Calculated properties

At the HSE06 level, an In dopant on a Co site in Co2AlSi2 (P-3m1, trigonal) (on 1 of 12 sublattice sites) shows a substitution energy E_sub of 3.5 eV.